Simulation summary

AsP3Te6 (Pm) was studied in rVV10 (remark: doubtful: the cell and its end members may not have kept one structure), where its mixing enthalpy with respect to R-3m As2Te3 and R-3m P2Te3 equals -13.69 meV/atom.

As3PTe6 (Pm) was studied in HSE06+D3(BJ) (remark: doubtful: the cell and its end members may not have kept one structure), where its mixing enthalpy with respect to R-3m As2Te3 and R-3m P2Te3 equals 0.596 meV/atom.